* brookite TiO<sub>2</sub> (Pbca, no. 61), under +5.4% shear between [001] and [100]: RS-DDH calculated E<sub>g</sub> (direct) 3.694 eV; vs experiment: unstrained TiO2 (brookite, Pbca): band gap 3.2 eV